Relaxed structures from a DFT study of these cases:
- a 2-atom Pd cluster on bare ZrN(100)
- a single Pd adatom on bare ZrN(100)
- a 3-atom Pd cluster on bare ZrN(100)
- a 4-atom Pd cluster on bare ZrN(100)
- a 5-atom Pd cluster on bare ZrN(100)
- a 6-atom Pd cluster on bare ZrN(100)

They can include metastable forms and reference structures, such as a clean host or a free molecule. Learned potentials proposed many of the starting structures, and made any amorphous part.

A slab (N52Pd6Zr52), relaxed in RPBE with the first 52 atoms held:
110
Lattice="11.6696 0 0 0 11.6696 0 0 0 25.4" pbc="T T F"
N 0 0 2
Zr 2.244 0.449 2
N 4.488 0.898 2
Zr 6.732 1.346 2
N 8.977 1.795 2
Zr 11.221 2.244 2
N 1.795 2.693 2
Zr 4.04 3.142 2
N 6.284 3.591 2
Zr 8.528 4.04 2
N 10.772 4.488 2
Zr 1.346 4.937 2
N 3.591 5.386 2
Zr 5.835 5.835 2
N 8.079 6.284 2
Zr 10.323 6.732 2
N 0.898 7.181 2
Zr 3.142 7.63 2
N 5.386 8.079 2
Zr 7.63 8.528 2
N 9.874 8.977 2
Zr 0.449 9.425 2
N 2.693 9.874 2
Zr 4.937 10.323 2
N 7.181 10.772 2
Zr 9.425 11.221 2
Zr 0 0 4.289
N 2.244 0.449 4.289
Zr 4.488 0.898 4.289
N 6.732 1.346 4.289
Zr 8.977 1.795 4.289
N 11.221 2.244 4.289
Zr 1.795 2.693 4.289
N 4.04 3.142 4.289
Zr 6.284 3.591 4.289
N 8.528 4.04 4.289
Zr 10.772 4.488 4.289
N 1.346 4.937 4.289
Zr 3.591 5.386 4.289
N 5.835 5.835 4.289
Zr 8.079 6.284 4.289
N 10.323 6.732 4.289
Zr 0.898 7.181 4.289
N 3.142 7.63 4.289
Zr 5.386 8.079 4.289
N 7.63 8.528 4.289
Zr 9.874 8.977 4.289
N 0.449 9.425 4.289
Zr 2.693 9.874 4.289
N 4.937 10.323 4.289
Zr 7.181 10.772 4.289
N 9.425 11.221 4.289
Zr 2.253 0.435 6.611
Zr 6.725 1.347 6.615
N 8.975 1.788 6.628
Zr 11.221 2.244 6.621
Zr 4.034 3.165 6.622
N 6.273 3.598 6.647
Zr 8.523 4.036 6.63
N 10.785 4.493 6.641
Zr 1.368 4.96 6.6
Zr 5.804 5.845 6.603
Zr 10.335 6.733 6.597
Zr 3.142 7.627 6.59
Zr 7.619 8.525 6.592
Zr 0.471 9.416 6.587
Zr 4.922 10.305 6.584
Zr 9.434 11.222 6.603
N 4.482 0.897 6.727
N 1.796 2.698 6.687
N 3.588 5.396 6.744
N 8.071 6.287 6.654
N 0.897 7.177 6.707
N 5.388 8.078 6.708
N 9.879 8.976 6.691
N 2.693 9.877 6.7
N 7.176 10.771 6.684
N 0.01 11.663 6.719
N 3.135 7.667 8.739
N 2.234 0.508 8.848
Zr 8.97 1.81 8.83
Zr 6.294 3.596 8.842
Zr 10.746 4.473 8.834
Zr 8.087 6.262 8.836
N 0.42 9.407 8.775
N 4.965 10.332 8.776
Zr 1.79 2.718 8.881
N 1.334 4.912 8.908
N 5.857 5.818 8.915
N 10.313 6.724 8.944
N 7.647 8.521 8.936
Zr 9.857 8.965 8.898
Zr 7.204 10.787 8.894
Zr 11.654 0.021 8.964
Zr 4.499 0.911 8.97
N 6.724 1.355 8.986
N 11.227 2.24 9.003
N 4.033 3.166 8.987
N 8.519 4.044 9.025
N 9.422 11.22 8.972
Zr 3.58 5.476 9.134
Zr 0.879 7.156 9.065
Zr 5.414 8.071 9.062
Zr 2.706 9.814 9.108
Pd 0.439 9.399 10.894
Pd 4.958 10.276 10.899
Pd 2.347 11.626 11.04
Pd 1.965 6.501 11.401
Pd 4.679 7.067 11.406
Pd 2.853 9.028 11.923

A slab (N52Pd6Zr52), relaxed in PBEsol with the first 52 atoms held:
110
Lattice="11.6696 0 0 0 11.6696 0 0 0 25.4" pbc="T T F"
N 0 0 2
Zr 2.244 0.449 2
N 4.488 0.898 2
Zr 6.732 1.346 2
N 8.977 1.795 2
Zr 11.221 2.244 2
N 1.795 2.693 2
Zr 4.04 3.142 2
N 6.284 3.591 2
Zr 8.528 4.04 2
N 10.772 4.488 2
Zr 1.346 4.937 2
N 3.591 5.386 2
Zr 5.835 5.835 2
N 8.079 6.284 2
Zr 10.323 6.732 2
N 0.898 7.181 2
Zr 3.142 7.63 2
N 5.386 8.079 2
Zr 7.63 8.528 2
N 9.874 8.977 2
Zr 0.449 9.425 2
N 2.693 9.874 2
Zr 4.937 10.323 2
N 7.181 10.772 2
Zr 9.425 11.221 2
Zr 0 0 4.289
N 2.244 0.449 4.289
Zr 4.488 0.898 4.289
N 6.732 1.346 4.289
Zr 8.977 1.795 4.289
N 11.221 2.244 4.289
Zr 1.795 2.693 4.289
N 4.04 3.142 4.289
Zr 6.284 3.591 4.289
N 8.528 4.04 4.289
Zr 10.772 4.488 4.289
N 1.346 4.937 4.289
Zr 3.591 5.386 4.289
N 5.835 5.835 4.289
Zr 8.079 6.284 4.289
N 10.323 6.732 4.289
Zr 0.898 7.181 4.289
N 3.142 7.63 4.289
Zr 5.386 8.079 4.289
N 7.63 8.528 4.289
Zr 9.874 8.977 4.289
N 0.449 9.425 4.289
Zr 2.693 9.874 4.289
N 4.937 10.323 4.289
Zr 7.181 10.772 4.289
N 9.425 11.221 4.289
Zr 1.366 4.957 6.547
Zr 5.807 5.841 6.548
Zr 10.33 6.732 6.538
Zr 3.144 7.617 6.522
Zr 7.622 8.525 6.533
Zr 0.467 9.418 6.53
Zr 4.924 10.308 6.529
Zr 9.435 11.225 6.545
Zr 2.252 0.441 6.565
Zr 6.725 1.35 6.555
N 8.975 1.792 6.575
Zr 11.223 2.245 6.559
N 1.796 2.699 6.623
Zr 4.032 3.165 6.566
N 6.274 3.596 6.59
Zr 8.521 4.037 6.561
N 10.782 4.492 6.585
N 8.072 6.286 6.592
N 0.894 7.176 6.638
N 5.389 8.077 6.635
N 9.877 8.977 6.621
N 2.694 9.875 6.632
N 7.179 10.774 6.617
N 4.484 0.899 6.656
N 3.588 5.395 6.682
N 0.01 11.666 6.651
N 3.133 7.672 8.633
Zr 8.969 1.809 8.731
Zr 6.293 3.599 8.744
Zr 10.748 4.476 8.736
Zr 8.086 6.264 8.736
N 0.396 9.412 8.665
N 4.988 10.345 8.668
Zr 11.648 0.024 8.847
N 2.231 0.528 8.758
Zr 1.79 2.723 8.782
N 1.325 4.91 8.821
N 5.863 5.815 8.826
N 10.307 6.723 8.83
N 7.651 8.522 8.824
Zr 9.854 8.966 8.787
Zr 7.206 10.786 8.784
Zr 4.504 0.916 8.85
N 6.726 1.356 8.87
N 11.223 2.241 8.879
N 4.036 3.163 8.87
N 8.521 4.043 8.895
Zr 0.868 7.152 8.914
Zr 5.426 8.069 8.908
Zr 2.712 9.785 8.919
N 9.424 11.223 8.859
Zr 3.581 5.474 8.973
Pd 0.516 9.377 10.69
Pd 4.885 10.206 10.696
Pd 2.353 11.564 10.797
Pd 1.998 6.58 11.167
Pd 4.61 7.161 11.175
Pd 2.839 9.038 11.717

A slab (N52Pd6Zr52), relaxed in RPBE with the first 52 atoms held:
110
Lattice="11.6696 0 0 0 11.6696 0 0 0 25.4" pbc="T T F"
N 0 0 2
Zr 2.244 0.449 2
N 4.488 0.898 2
Zr 6.732 1.346 2
N 8.977 1.795 2
Zr 11.221 2.244 2
N 1.795 2.693 2
Zr 4.04 3.142 2
N 6.284 3.591 2
Zr 8.528 4.04 2
N 10.772 4.488 2
Zr 1.346 4.937 2
N 3.591 5.386 2
Zr 5.835 5.835 2
N 8.079 6.284 2
Zr 10.323 6.732 2
N 0.898 7.181 2
Zr 3.142 7.63 2
N 5.386 8.079 2
Zr 7.63 8.528 2
N 9.874 8.977 2
Zr 0.449 9.425 2
N 2.693 9.874 2
Zr 4.937 10.323 2
N 7.181 10.772 2
Zr 9.425 11.221 2
Zr 0 0 4.289
N 2.244 0.449 4.289
Zr 4.488 0.898 4.289
N 6.732 1.346 4.289
Zr 8.977 1.795 4.289
N 11.221 2.244 4.289
Zr 1.795 2.693 4.289
N 4.04 3.142 4.289
Zr 6.284 3.591 4.289
N 8.528 4.04 4.289
Zr 10.772 4.488 4.289
N 1.346 4.937 4.289
Zr 3.591 5.386 4.289
N 5.835 5.835 4.289
Zr 8.079 6.284 4.289
N 10.323 6.732 4.289
Zr 0.898 7.181 4.289
N 3.142 7.63 4.289
Zr 5.386 8.079 4.289
N 7.63 8.528 4.289
Zr 9.874 8.977 4.289
N 0.449 9.425 4.289
Zr 2.693 9.874 4.289
N 4.937 10.323 4.289
Zr 7.181 10.772 4.289
N 9.425 11.221 4.289
N 11.666 0.001 6.631
Zr 2.246 0.446 6.619
N 4.49 0.902 6.626
Zr 6.73 1.349 6.604
Zr 11.221 2.247 6.611
Zr 4.039 3.14 6.613
Zr 8.533 4.047 6.579
Zr 1.337 4.948 6.592
Zr 5.832 5.835 6.586
Zr 10.332 6.725 6.585
Zr 3.134 7.624 6.602
Zr 7.632 8.521 6.581
Zr 0.45 9.424 6.607
N 2.691 9.868 6.629
Zr 4.933 10.328 6.62
Zr 9.426 11.221 6.602
N 8.975 1.802 6.682
N 1.794 2.702 6.654
N 6.289 3.596 6.714
N 10.775 4.489 6.725
N 3.587 5.386 6.712
N 8.078 6.284 6.7
N 0.897 7.179 6.72
N 5.386 8.075 6.709
N 9.869 8.973 6.705
N 7.183 10.766 6.675
Zr 0.011 -0.001 8.828
Zr 4.479 0.885 8.83
N 8.553 3.999 8.813
N 1.392 4.887 8.839
N 5.785 5.828 8.806
N 10.333 6.76 8.792
N 7.616 8.577 8.813
Zr 2.688 9.897 8.831
Zr 8.988 1.774 8.882
Zr 1.81 2.658 8.855
Zr 6.264 3.551 8.943
Zr 3.581 5.374 8.948
Zr 5.349 8.113 8.933
Zr 9.888 9.008 8.935
Zr 7.17 10.794 8.878
N 2.242 0.446 9.021
N 6.729 1.345 8.988
N 11.226 2.244 8.969
N 4.042 3.139 8.988
Zr 10.788 4.464 9.016
Zr 8.087 6.288 8.982
Zr 0.894 7.224 8.981
N 3.136 7.639 8.954
N 0.447 9.423 8.995
N 4.932 10.321 9.006
N 9.429 11.228 8.986
Pd 8.468 4.296 10.919
Pd 6.074 5.891 10.917
Pd 7.719 8.236 10.916
Pd 0.969 5.271 10.985
Pd 10.146 6.635 10.986
Pd 8.059 6.262 12.749

A slab (N52Pd6Zr52), relaxed in PBEsol with the first 52 atoms held:
110
Lattice="11.6696 0 0 0 11.6696 0 0 0 25.4" pbc="T T F"
N 0 0 2
Zr 2.244 0.449 2
N 4.488 0.898 2
Zr 6.732 1.346 2
N 8.977 1.795 2
Zr 11.221 2.244 2
N 1.795 2.693 2
Zr 4.04 3.142 2
N 6.284 3.591 2
Zr 8.528 4.04 2
N 10.772 4.488 2
Zr 1.346 4.937 2
N 3.591 5.386 2
Zr 5.835 5.835 2
N 8.079 6.284 2
Zr 10.323 6.732 2
N 0.898 7.181 2
Zr 3.142 7.63 2
N 5.386 8.079 2
Zr 7.63 8.528 2
N 9.874 8.977 2
Zr 0.449 9.425 2
N 2.693 9.874 2
Zr 4.937 10.323 2
N 7.181 10.772 2
Zr 9.425 11.221 2
Zr 0 0 4.289
N 2.244 0.449 4.289
Zr 4.488 0.898 4.289
N 6.732 1.346 4.289
Zr 8.977 1.795 4.289
N 11.221 2.244 4.289
Zr 1.795 2.693 4.289
N 4.04 3.142 4.289
Zr 6.284 3.591 4.289
N 8.528 4.04 4.289
Zr 10.772 4.488 4.289
N 1.346 4.937 4.289
Zr 3.591 5.386 4.289
N 5.835 5.835 4.289
Zr 8.079 6.284 4.289
N 10.323 6.732 4.289
Zr 0.898 7.181 4.289
N 3.142 7.63 4.289
Zr 5.386 8.079 4.289
N 7.63 8.528 4.289
Zr 9.874 8.977 4.289
N 0.449 9.425 4.289
Zr 2.693 9.874 4.289
N 4.937 10.323 4.289
Zr 7.181 10.772 4.289
N 9.425 11.221 4.289
Zr 6.728 1.347 6.545
Zr 11.223 2.244 6.547
Zr 8.53 4.042 6.522
Zr 1.337 4.948 6.545
Zr 5.83 5.835 6.533
Zr 10.336 6.726 6.531
Zr 3.136 7.624 6.546
Zr 7.631 8.525 6.528
Zr 0.451 9.427 6.542
Zr 9.425 11.221 6.542
N 11.668 0 6.575
Zr 2.247 0.448 6.552
N 4.489 0.901 6.572
N 8.974 1.799 6.615
N 1.794 2.7 6.594
Zr 4.038 3.141 6.552
N 6.287 3.594 6.641
N 10.774 4.484 6.648
N 3.587 5.385 6.641
N 8.078 6.284 6.615
N 0.899 7.182 6.646
N 5.385 8.077 6.638
N 9.871 8.976 6.631
N 2.693 9.871 6.574
Zr 4.935 10.328 6.555
N 7.183 10.768 6.609
Zr 0.011 0 8.727
Zr 4.481 0.885 8.729
N 8.549 3.979 8.705
N 5.774 5.827 8.709
N 10.339 6.773 8.692
N 7.613 8.594 8.711
Zr 2.691 9.897 8.729
Zr 8.985 1.77 8.773
Zr 1.813 2.655 8.751
Zr 6.264 3.547 8.823
N 1.406 4.872 8.755
Zr 3.586 5.373 8.826
Zr 8.09 6.287 8.819
Zr 0.895 7.244 8.849
N 3.137 7.642 8.848
Zr 5.346 8.115 8.817
Zr 9.89 9.014 8.816
Zr 7.171 10.795 8.768
N 2.244 0.444 8.893
N 6.728 1.345 8.872
N 11.226 2.237 8.852
N 4.042 3.136 8.87
Zr 10.776 4.443 8.867
N 0.45 9.428 8.871
N 4.933 10.323 8.883
N 9.43 11.229 8.868
Pd 8.486 4.353 10.721
Pd 0.885 5.289 10.748
Pd 6.155 5.9 10.725
Pd 7.757 8.175 10.718
Pd 10.127 6.62 10.769
Pd 8.108 6.253 12.488
